ZrCr₂(001) surface in No. 63, terminated by a half-occupied layer of Cr over Zr | r²SCAN | average surface stress (fxx + fyy)/2 (positive in tension) 0.2 N/m